Computed values

formula & symmetry & method & result \\
\hline
CuKS3Sc & P21/m, no. 11 & DFT (r2SCAN) & reflectance (450 nm) 20 %; reflectance (550 nm) 14 %; reflectance (633 nm) 16 %; reflectance (650 nm) 15 % \\
CuNiPd2 & Fm-3m, no. 225 & DFT (r2SCAN) & interband ε2 (0.5 eV) 62; interband ε2 (0.75 eV) 32; interband ε2 (1 eV) 49; interband ε2 (1.25 eV) 49; interband ε2 (1.5 eV) 34; interband ε2 (2 eV) 19 \\
SiTe2Y3 & Immm, no. 71 & r2SCAN+rVV10 & volume 27.8 Å³ per atom \\
CaMgNbO4F & C2/c & DFT (r2SCAN) & electron effective mass 0.78 electron masses \\
LuO3Ti perovskite & - & r2SCAN+U & electron density of states mass 2.4 m_e; effective density of conduction states at 300 K 9.6e+19 per cm³; distance to the next conduction band of its spin 0.00 eV; distance to the conduction bottom of the other spin 0.58 eV; hole mass 6.1 m_e; hole density of states mass 8.1 m_e \\
Ca4In5La & P4/mmm, no. 123 & DFT (r2SCAN) & elastic constant (C11) 52.9 GPa; elastic constant (C12) 31.1 GPa; elastic constant (C13) 35.9 GPa; elastic constant (C33) 50.7 GPa; elastic constant (C44) 39.2 GPa; elastic constant (C66) 41.2 GPa \\
BaLa2O7Te & P21/c, no. 14 & DFT (r2SCAN) & energy above hull 0.0 meV/atom; cohesive energy 5.77 eV/atom; density 6.67 g/cm³; formation energy with spin-orbit coupling -2.851 eV/atom \\
BiCs3O8P2 & P-3m1, no. 164 & DFT (r2SCAN) & hole mass (in the ab plane) 2.9 m_e; hole mass (along c) 3.6 m_e \\